Formula & Space group & System & Theory & Remark & Mean rate of pure mass-difference scattering of phonons by defects at 2 THz [ns⁻¹] & Mean rate of pure mass-difference scattering of phonons by defects at 3 THz [ns⁻¹] & Mean rate of pure mass-difference scattering of phonons by defects at 4 THz [ns⁻¹] & Mean rate of pure mass-difference scattering of phonons by defects at 6 THz [ns⁻¹] & Mean rate of pure mass-difference scattering of phonons by defects at 8 THz [ns⁻¹] & Mean rate of pure mass-difference scattering of phonons by defects at 12 THz [ns⁻¹] \\
\hline
3C-SiC & F-43m & Mo on Si's site, charge +2, no free-carrier scattering, 1e20 defects/cm³ & r²SCAN + T-matrix and Boltzmann transport & this method missed its lab check on dopants that give free carriers & 0.47 & 3.3 & 19 & 320 & 97 & 56 \\